polar orthorhombic (Pca21) Hf0.5Zr0.5O2 with Gd on 3.12% of the cation sites, Sc on 3.12% of the cation sites and compensating vacancies on 1.56% of the O sites, stress-free, one quasi-random Hf15Zr15GdScO63 cell / GGA-PBEsol / ε_r^S (static, mean): 24.8 / static dielectric constant for E ∥ a (long axis), clamped cell: 21.4 / ε_22^S (static): 26.3 / static dielectric constant parallel to the polarization axis c at constant strain: 26.6
defective monoclinic Hf0.5Zr0.5O2 (P21/c) containing non-charge-compensated O vacancies, 1.56% of O sites, -2% biaxial strain relative to the polar phase's (111) plane, lowest-energy orientation for this phase, one Hf16Zr16O63 SQS cell / r²SCAN (remark: not checked against measurements; the monoclinic phase is strongly distorted) / ε_r^S (static, mean): 21.1 / low-frequency clamped dielectric constant normal to the film, long axis at about 55° and twofold axis at about 55° to the normal, normal within its acute angle: 20.1 / mean electronic dielectric constant: 4.86 / minimum principal value of the static relative permittivity tensor at fixed strain: 15.6 / intermediate principal component of the static permittivity tensor (clamped): 20.8 / largest principal static dielectric constant at fixed strain: 27.0
tetragonal (P42/nmc) Hf0.5Zr0.5O2 co-doped with 6.25 at.% Ca and 6.25 at.% W (cation basis), fully relaxed, single Hf14Zr14Ca2W2O64 SQS / r²SCAN (remark: the same calculation in r2SCAN+rVV10 missed its lab check; the tetragonal cell is distorted, and is tetragonal only on average) / ε_r^S (static, mean): 44.9 / minimum principal value of the static relative permittivity tensor at fixed strain: 21.3 / intermediate principal component of the static permittivity tensor (clamped): 49.4 / largest principal static dielectric constant at fixed strain: 63.9
defective monoclinic ZrO2 (P21/c) containing non-charge-compensated O vacancies, 1.56% of O sites, lattice-matched to the (001) plane of the polar phase at -2% biaxial strain, in its own lowest-energy orientation, Zr32O63 supercell / LDA (remark: not checked against measurements) / ε_r^S (static, mean): 18.7 / ε_⊥ at constant strain (long axis ∥ film normal, twofold axis in the film plane): 15.7 / mean electronic dielectric constant: 5.58 / minimum principal value of the static relative permittivity tensor at fixed strain: 15.5 / intermediate principal component of the static permittivity tensor (clamped): 19.6 / largest principal static dielectric constant at fixed strain: 21.1
O-deficient, Mg-doped monoclinic HfO2 (P21/c), 3.12% of cation sites holding Mg and 1.56% of O sites empty for charge neutrality, +2% biaxial strain relative to the polar phase's (111) plane, lowest-energy orientation for this phase, one Hf31MgO63 SQS cell / LDA (remark: not checked against measurements) / ε_r^S (static, mean): 18.1 / zero-frequency out-of-plane permittivity, strain-clamped, with long axis roughly 55° and twofold axis roughly 55° from the film normal and the normal in the obtuse monoclinic angle: 19.1 / mean electronic dielectric constant: 5.06 / minimum principal value of the static relative permittivity tensor at fixed strain: 15.3 / intermediate principal component of the static permittivity tensor (clamped): 19.2 / largest principal static dielectric constant at fixed strain: 19.9
monoclinic (P21/c) HfO2 with Ca on 6.25% of the cation sites and Mo on 6.25% of the cation sites, stress-free, one quasi-random Hf28Ca2Mo2O64 cell / r²SCAN / ε_r^S (static, mean): 19.8 / minimum principal value of the static relative permittivity tensor at fixed strain: 15.9 / intermediate principal component of the static permittivity tensor (clamped): 21.0 / largest principal static dielectric constant at fixed strain: 22.4
anatase TiO2 with 2 La for Ti and 2 interstitial Li in 8 formula units, lowest arrangement found, stress-free, space group P-1, the ideal anatase cell's axes a ≤ b, single domain at 0 K and fixed strain / GGA-PBEsol (remark: the same calculation in r2SCAN+rVV10 missed its lab check; the anatase cell is partly reconstructed) / ⟨ε_s⟩: 40.6 / static dielectric tensor component ε_aa: 53.3 / b-axis static k value: 39.7 / static dielectric constant along c: 28.6
monoclinic (P21/c) ZrO2, clamped to the polar phase's (111) plane at -1% biaxial strain, in its own lowest orientation / r²SCAN (remark: not checked against measurements; the monoclinic phase is strongly distorted) / ε_r^S (static, mean): 24.0 / low-frequency clamped dielectric constant normal to the film, long axis at about 55° and twofold axis at about 55° to the normal, normal within its acute angle: 22.1 / mean electronic dielectric constant: 4.85 / minimum principal value of the static relative permittivity tensor at fixed strain: 16.9 / intermediate principal component of the static permittivity tensor (clamped): 23.6 / largest principal static dielectric constant at fixed strain: 31.5
Al-doped tetragonal (P42/nmc) Hf0.5Zr0.5O2 with Al on 6.25% of cation sites and compensating vacancies on 1.56% of O sites, -3% biaxial strain relative to the polar phase's (111) plane, lowest-energy orientation for this phase, one Hf15Zr15Al2O63 SQS cell / r²SCAN (remark: the same calculation in r2SCAN+rVV10 missed its lab check; the tetragonal cell is distorted, and is tetragonal only on average; functionals disagree widely) / ε_r^S (static, mean): 25.2 / static permittivity normal to the film at fixed strain, with its fourfold axis at about 55° to the film's normal: 22.3 / minimum principal value of the static relative permittivity tensor at fixed strain: 17.2 / intermediate principal component of the static permittivity tensor (clamped): 26.5 / largest principal static dielectric constant at fixed strain: 32.0
P21/c ZrO2 co-doped with 6.25% Gd and 3.12% Ce on the cation sublattice, charge-compensated by vacancies on 1.56% of O sites, fully relaxed, single Zr29Gd2CeO63 SQS / LDA / ε_r^S (static, mean): 20.1 / minimum principal value of the static relative permittivity tensor at fixed strain: 16.9 / intermediate principal component of the static permittivity tensor (clamped): 20.9 / largest principal static dielectric constant at fixed strain: 22.5
Ga-doped tetragonal (P42/nmc) Hf0.5Zr0.5O2 with Ga on 12.5% of cation sites and compensating vacancies on 3.12% of O sites, -2% biaxial strain relative to the polar phase's (001) plane, lowest-energy orientation for this phase, one Hf14Zr14Ga4O62 SQS cell / LDA (remark: the same calculation in r2SCAN+rVV10 missed its lab check; the tetragonal cell is distorted, and is tetragonal only on average) / ε_r^S (static, mean): 26.4 / static κ normal to the film at fixed strain, in-plane fourfold axis: 29.0 / minimum principal value of the static relative permittivity tensor at fixed strain: 23.5 / intermediate principal component of the static permittivity tensor (clamped): 25.7 / largest principal static dielectric constant at fixed strain: 30.0
perovskite SrHfO3 with 1 Mg substituting for Hf and 1 O vacancy per 8 formula units, most stable configuration found, fully relaxed, P1 symmetry, pseudocubic a ≤ b ≤ c, clamped single-domain values at 0 K / GGA-PBEsol (remark: the same calculation in r2SCAN+rVV10 missed its lab check) / ⟨ε_s⟩: 26.4 / static dielectric tensor component ε_aa: 25.0 / b-axis static k value: 29.3 / static dielectric constant along c: 24.7